Crystal	Space group	System	Theory	Remark	Result
amorphous Si44N62H26 (a model of SiN:H at 20 at.% H concentration)	-	reaction Si-N + H2S → Si-SH + H-N of one molecule with one Si-N bond, at one 1.79 Å bond picked for a low transition state, for a low product and as typical, with the attacked Si bonded to 1 H and 3 N, and the leaving N to 1 H and 2 Si at angles of 109° and 136° to the bond, in the product	r2SCAN+rVV10	the glass is a bond-switching model	net atomic charge on the attacked Si (Bader) 2.91 e; Bader effective charge of the departing N atom -1.60 e; atoms-in-molecules (AIM) net charge of the molecule's sulfur -0.82 e; partial charge (Bader) on the transferred H 0.44 e
β-Si3N4	-	interstitial In diffusion, path: the lowest for long-range travel along one line, charge +1	DFT-PBEsol	not checked against measurements	diffusion barrier 0.05 eV; migration volume ΔV_m = ∂E_m/∂P 0.0 Å^3; rate of change of the diffusion barrier with equibiaxial tensile strain in the (001) plane -5 meV/%; change in migration barrier per unit tensile strain, uniaxial stress along [100] -1 meV/%
gaseous MoO2H	-	name: hydridodioxomolybdenum	binary-encounter-Bethe (BEB) theory on Hartree-Fock orbitals with an ωB97M-V threshold	not checked against measurements; Hartree-Fock's electronic state may differ from DFT's	Maxwellian electron-impact ionization rate coefficient at T_e = 2 eV 1.1e-16 m³/s; Maxwellian electron-impact ionization rate coefficient at T_e = 3 eV 1e-15 m³/s; Maxwellian electron-impact ionization rate coefficient at T_e = 5 eV 7.5e-15 m³/s; Maxwellian electron-impact ionization rate coefficient at T_e = 10 eV 4.3e-14 m³/s
NbRu	P4/mmm	r2SCAN structure	LAK	the lattice has imaginary phonons at 295 K in one or more functionals	resistivity–mean free path product for transport along a, constant-λ approximation 6.09 ×10⁻¹⁶ Ω m²; ρλ along the c axis at constant λ 4.66 ×10⁻¹⁶ Ω m²; constant-mean-free-path ρλ (harmonic mean over the three principal axes) 5.52 ×10⁻¹⁶ Ω m²
gaseous Ga(vinyl)2	-	name: divinylgallium	ωB97M-V//ωB97X-D3(BJ)	-	rms radius of the hole orbital for vertical ionization 1.8 Å
the reaction HF* → F* + H* on Si-terminated tetragonal MoSi2(112) precovered with 14.5 F per nm²	-	1.24 nm² cell	r2SCAN+rVV10//rev-vdW-DF2	not checked against measurements; the surface itself rearranges; an adsorbed state may be short-lived; the layer has a lower arrangement that the search missed; may include a further rebuilding of the surface	energy of reaction with all species adsorbed separately -1.37 eV
rhombohedral-stacked MoSe2 bilayer in the AbA BcB configuration	-	biaxial strain ε = +4%, site order: bottom to top, uppercase = anion	r2SCAN+rVV10	not checked against measurements	valence band maximum at the Γ point with respect to the top-surface vacuum level -5.197 eV; layer-resolved VBM weight (layer 1, numbered bottom to top) 45 %; layer-resolved VBM weight (layer 2, numbered bottom to top) 55 %; E_CBM(K) − E_vac (top side) -4.641 eV; share of the CBM partial charge density in layer 1 from the bottom 100 %; share of the CBM partial charge density in layer 2 from the bottom 0.00 %
Nb(CH3)2Cl2 on Si-terminated NbSi2(10-12)	-	-	optB88-vdW//rev-vdW-DF2	the same calculation in rev-vdW-DF2 missed its lab check; the surface itself rearranges; some starts fell apart, so it may be short-lived	formation energy ΔE_f with respect to solid niobium and gaseous CH4, HCl and H2 -2.02 eV
oxygen vacancy near the a-ZrO2/a-SiO2 interface	-	at a depth of 0.3 Å in amorphous ZrO2 from interface 1, with 1 Si and 1 Zr nearest neighbors	TASK	one site in one model; shallow levels aren't counted; a lower structure may be missing	stable charge state at the VBM of amorphous ZrO2 2 e; most stable charge state when E_F lies at the CBM of a-ZrO2 0.00 e
hcp Ru(0001)/fcc Rh(111) interface	-	the lowest in energy of 3 small samples, listed from the bottom up, strained by up to 0.3%, close-packed rows parallel, with about 25% of the atoms exchanged at random between the two interfacial planes	DFT-r2SCAN	the mixing is imposed, and needn't be stable	lower ruthenium net Bader charge per unit area 2.1 e/nm²; electrons lost per unit area by the upper Rh (Bader analysis, negative if gained) -2.1 e/nm²
a-InGaZnO4 model prepared by cooling at 270 K/ps	-	O atom (bonded to 1 In and 2 Ga; 3.24 Å from the defect) at interstitial H (charge +1; as a hydroxyl; nearest metals Zn at 2.4 Å, In at 2.6 Å, Ga at 2.6 Å, In at 2.8 Å and In at 2.9 Å)	DFT-r2SCAN	not checked against measurements; a learned potential made the glass; without the cell's charged background, about 0.2 eV higher per unit of positive charge; with the core hole its sign may differ	O 1s binding energy shift in the initial-state approximation, relative to the O mean in the pristine film -0.05 eV; change in the atom's initial-state O 1s binding energy on introducing the defect 0.18 eV
Cu	Fm-3m	randomly placed interstitial C atoms, 2.9 defects per 100 lattice sites	DFT-PBEsol	-	rms displacement u_rms of atoms from their lattice sites 0.06 Å; largest principal strain against the perfect crystal at equal volume (in any cell, uncertain by up to 2 points) 0.2 %; mean coordination number (CN) of an interstitial with Cu atoms 6
aqueous cleavage of the Si-O bond of SiF3-OSO2OH (a cluster model of SiO2 in sulfuric acid) by HF with H3O⁺	-	microsolvated by 3 additional H2O, c(preassociated etchant) = 1 mol/L, associative path	r2SCAN-D4/SMD//B3LYP-D4	this method missed its lab check	Gibbs free energy of the reactant complex relative to the separated reactants at 25 °C -10.0 kJ/mol; G(TS1) − G(separated reactants) for Si–F bond formation with H transfer at 25 °C 7.3 kJ/mol; G(adduct intermediate) − G(separated reactants) at 25 °C -19.6 kJ/mol; Gibbs free energy change from the separated reactants to the product complex at 25 °C -32.7 kJ/mol
hydroxylated wurtzite ZnO(0001), with 5.6 bridging OH per nm²	-	surface O atom (bonded to H and 2 Zn; accepting an H bond from O; 0.1 Å above the adsorbate-free surface's top heavy atom) beside the adsorbed product of the step O-H* + Hf(NMe2)4 → O-Hf(NMe2)3* + HNMe2, coverage 0.92 per nm²	r2SCAN on r2SCAN+rVV10 geometries	the slab has an unscreened polarization field; the product may have lower forms	Bader atomic charge q(O) in the electronic ground state -1.28 e; Bader charge on O in the core-hole state, including the charge of the hole -0.82 e
glassy SiO2	-	one CO molecule, passing through one cell's bottleneck ring (8 Si, 8 O), centered 2.08 Å from the nearest glass atom before insertion, nearest contact O···O = 2.57 Å	transition-state theory on r2SCAN+rVV10	not checked against measurements; a learned potential made the glass; uncertain by an order of magnitude or more; a real film may be far more permeable	log10 permeability coefficient (mol m⁻¹ s⁻¹ Pa⁻¹) for that cell at 25 °C, dilute gas -30.5; log10 permeability coefficient (mol m⁻¹ s⁻¹ Pa⁻¹) for that cell at 200 °C, dilute gas -25.0; log10 permeability coefficient (mol m⁻¹ s⁻¹ Pa⁻¹) for that cell at 400 °C, dilute gas -22.1; log10 permeability coefficient (mol m⁻¹ s⁻¹ Pa⁻¹) for that cell at 900 °C, dilute gas -19.1
pseudomorphic Ir/Ta(110)	-	3 ML film	r2SCAN+rVV10	-	electronic work function (EWF) 5.62 eV; d_min between first-ML atoms and substrate Ta 2.63 Å; Bader charge per atom in the first layer -0.58 e; magnitude of the Hirshfeld spin population N↑ − N↓ per atom in the top layer 0.00 μ_B; d-band center of the top layer relative to the Fermi level -1.92 eV